First-principles data

- Cu2ZnSiS4 (copper zinc silicon sulfide) (Pmn21): DFT (r2SCAN) density 4.04 g/cm³, energy above competing phases -15 meV/atom, cohesive energy 3.90 eV/atom [expt.: density 3.964 g/cm³ (orthorhombic, calculated from X-ray cell)]
- MnRuAl (P3m1): DFT (PBE) density 7.60 g/cm³, energy above competing phases 46 meV/atom, cohesive energy 5.08 eV/atom, states at Fermi level 0.53 per eV per atom
- RbAlMoI7 (C2/m): r2SCAN+rVV10 density 4.61 g/cm³, energy above competing phases 18 meV/atom, cohesive energy 2.89 eV/atom
- CoRuO3 (R-3): r2SCAN+U density 6.63 g/cm³, energy above competing phases 50 meV/atom, states at Fermi level 0.29 per eV per atom
- Mn2Fe4AlS8 (Amm2): DFT (r2SCAN) density 3.36 g/cm³, energy above competing phases 72 meV/atom, cohesive energy 4.24 eV/atom, states at Fermi level 0.39 per eV per atom
- RuV3O8 (C2/m): r2SCAN+U density 5.26 g/cm³, energy above competing phases 16 meV/atom
- Fe2VS3 (C2/c): DFT (r2SCAN) density 4.73 g/cm³, energy above competing phases 89 meV/atom, cohesive energy 4.53 eV/atom, states at Fermi level 0.32 per eV per atom
- NaCuO (I4/mmm): DFT (r2SCAN) density 3.81 g/cm³, energy above competing phases -65 meV/atom, cohesive energy 3.71 eV/atom